* HfGeSi₄N₈ (I-4, no. 82), under uniaxial strain of +0.5% in the [001] direction: GFN1-xTB (tight binding) (remark: doubtful) hole effective mass (harmonic mean over directions) 6.458 m_e
* Ba2HfZrO6 (Fm-3m), -3% biaxial strain in the (001) plane: RPBE (remark: doubtful) hole effective mass (harmonic mean over directions) 1.220 m_e
* BaCa₂P₂ (Cmc2₁, no. 36): PBEsol hole effective mass (harmonic mean over directions) 0.518 m_e
* MgLaLuO₄ (I4mm, no. 107): mBJ (remark: doubtful) hole effective mass (harmonic mean over directions) 3.106 m_e
* LiAuCl2 (P3m1): rSCAN (remark: doubtful) hole effective mass (harmonic mean over directions) 3.671 m_e
* open-framework Si (Si24), (100) in-plane biaxial strain of -3%: GFN1-xTB (tight binding) (remark: doubtful: the gap is so narrow that the bands may be inverted) hole effective mass (harmonic mean over directions) 0.445 m_e; vs observed: unstrained Si (phase not stated): hole mass = 0.16 m_e (lowest hole mass)
* Sc₂GeSb₂Se₇ (P-3m1, no. 164), (0001) in-plane biaxial strain of +0.75%: rev-vdW-DF2 (remark: doubtful) hole effective mass (harmonic mean over directions) 0.779 m_e
* ZnGa₂S₂Se₂ (C2, no. 5): PBEsol hole effective mass (harmonic mean over directions) 0.326 m_e
* Li₄TaBiNb₂O₁₂ (R3, no. 146): PBEsol hole effective mass (harmonic mean over directions) 2.460 m_e
* SrTiO₃ (Imma, no. 74), (001) in-plane biaxial strain of -0.8%: PBE (remark: doubtful) hole effective mass (harmonic mean over directions) 1.523 m_e
* A-type La₂O₃, biaxially strained by +3% in the (0001) plane, cell otherwise fixed: PBE hole effective mass (harmonic mean over directions) 1.760 m_e
* Sn₅O₆ (P2₁/c, no. 14), under uniaxial strain of +1.2% in the [001] direction: rev-vdW-DF2 hole effective mass (harmonic mean over directions) 0.819 m_e, ΔE vs. the undeformed cell 0.433 meV/atom, applied uniaxial stress (σ > 0 for tension) 0.773 GPa
* MgZnO2 (P3m1): mBJ hole effective mass (harmonic mean over directions) 1.496 m_e
* WCrO6 (Pm): PBE hole effective mass (harmonic mean over directions) 3.520 m_e
* elpasolite Cs₂NaScCl₆: r2SCAN (remark: doubtful) hole effective mass (harmonic mean over directions) 1.747 m_e
* RbBe₂BO₃F₂ (R32, no. 155), uniaxial strain ∥ [0001]: -3%, transverse dimensions constant: mBJ hole effective mass (harmonic mean over directions) 3.606 m_e